Simulation summary

## Hf<sub>4</sub>Mo [No. 166]
r²SCAN results
density of states within about 0.2 eV of the Fermi level: 0.780 states/eV per atom
Drude plasma energy (mean over directions): 3.714 eV
Drude plasma energy (in the basal plane): 3.725 eV
Drude plasma energy (along c): 3.692 eV
resistivity times mean free path, ρλ (mean over directions): 15.06 10⁻¹⁶ Ω m²
resistivity times mean free path, ρλ (in the basal plane): 14.27 10⁻¹⁶ Ω m²

## Ni2PdS4 [Cmmm], at 6 GPa
PBEsol results
density of states within about 0.2 eV of the Fermi level: 0.574 states/eV per atom

## Rh<sub>3</sub>Al<sub>5</sub> [No. 35], in the Ag<sub>3</sub>Al<sub>5</sub> lattice
revTPSS results
density of states within about 0.2 eV of the Fermi level: 0.506 states/eV per atom

## HfTa<sub>2</sub>C<sub>3</sub> [No. 71]
WC results
density of states within about 0.2 eV of the Fermi level: 0.275 states/eV per atom

## CrB-type tantalum monoboride
HSE06 results
density of states within about 0.2 eV of the Fermi level: 0.191 states/eV per atom
mean Fermi velocity: 7.076 10⁵ m/s

## WCo [No. 123]
r²SCAN results
density of states within about 0.2 eV of the Fermi level: 0.509 states/eV per atom
mean Fermi velocity: 6.000 10⁵ m/s

## HfNb2Al [P4/mmm]
PBEsol results
density of states within about 0.2 eV of the Fermi level: 0.940 states/eV per atom
mean Fermi velocity: 3.108 10⁵ m/s
shear modulus (Hill average): 60.43 GPa
Young's modulus (Hill average): 158.6 GPa
elastic constant C11: 187.3 GPa
elastic constant C12: 142.9 GPa

## Ge3P4 [P-43m], on the lattice of Si3P4
PBEsol results
density of states within about 0.2 eV of the Fermi level: 0.131 states/eV per atom

## Ba<sub>2</sub>MgIn<sub>3</sub> [No. 8], under biaxial strain of +1.5% in the (001) plane
r2SCAN+SOC results
density of states within about 0.2 eV of the Fermi level: 0.491 states/eV per atom

## HfZnBi [No. 139], in the TiZnBi lattice
r²SCAN results
density of states within about 0.2 eV of the Fermi level: 0.402 states/eV per atom

## ReTe<sub>2</sub> (rhenium ditelluride) [No. 194]
r2SCAN+rVV10 results
density of states within about 0.2 eV of the Fermi level: 0.713 states/eV per atom

## TiCu3 [Pmmn]
SG4 results
density of states within about 0.2 eV of the Fermi level: 0.659 states/eV per atom

## Ta<sub>5</sub>Pt [No. 12], under biaxial strain of +1.5% in the (100) plane
N12 results
density of states within about 0.2 eV of the Fermi level: 0.696 states/eV per atom
energy relative to the unstrained cell: 6.964 meV/atom
mean in-plane stress, positive in tension: 4.479 GPa

## TaVN [No. 164]
HSE06 results
density of states within about 0.2 eV of the Fermi level: 0.449 states/eV per atom

## TaO [R-3m], at 16 GPa
HISS results
density of states within about 0.2 eV of the Fermi level: 0.326 states/eV per atom
mean Fermi velocity: 10.18 10⁵ m/s

## TiMo<sub>2</sub>Se<sub>6</sub> [No. 156], under biaxial strain of -1.5% in the (0001) plane
r²SCAN results
density of states within about 0.2 eV of the Fermi level: 0.128 states/eV per atom

## PtCoZnGa [No. 216]
vdW-DF2 results
remark: not the ground state
density of states within about 0.2 eV of the Fermi level: 0.451 states/eV per atom
mean Fermi velocity: 5.479 10⁵ m/s
spin polarisation near the Fermi level: 19.54 %
largest spin moment on one atom: 0.700 μB

## Ba2TaO4 [I4/mmm]
r²SCAN results
density of states within about 0.2 eV of the Fermi level: 0.304 states/eV per atom

## Hf<sub>2</sub>Pd<sub>3</sub>Ag [No. 99]
HSEsol+SOC results
density of states within about 0.2 eV of the Fermi level: 0.258 states/eV per atom

## TiTaMg<sub>2</sub> [No. 123]
r²SCAN results
density of states within about 0.2 eV of the Fermi level: 0.827 states/eV per atom
mean Fermi velocity: 3.413 10⁵ m/s
spin polarisation near the Fermi level: 5.56 %
largest spin moment on one atom: 1.118 μB

## cubic titanium trialuminide
vdW-DF3-opt1 results
density of states within about 0.2 eV of the Fermi level: 0.603 states/eV per atom
mean Fermi velocity: 5.011 10⁵ m/s

## LaPtGe<sub>2</sub>Si [No. 107]
optB88-vdW results
density of states within about 0.2 eV of the Fermi level: 0.283 states/eV per atom

## HfTaNbC<sub>3</sub> [No. 156], under biaxial strain of +1.2% in the (11-20) plane
r²SCAN results
density of states within about 0.2 eV of the Fermi level: 0.273 states/eV per atom
Drude plasma energy (mean over directions): 5.632 eV
resistivity times mean free path, ρλ (mean over directions): 11.83 10⁻¹⁶ Ω m²
energy relative to the unstrained cell: 6.376 meV/atom
mean in-plane stress, positive in tension: 7.304 GPa

## TiMoPtAl3 [Amm2]
PBEsol results
density of states within about 0.2 eV of the Fermi level: 0.310 states/eV per atom
shear modulus (Hill average): 82.27 GPa
Young's modulus (Hill average): 211.9 GPa
Poisson's ratio (Hill average): 0.288
longitudinal speed of sound in a polycrystal: 5.944 km/s
transverse speed of sound in a polycrystal: 3.245 km/s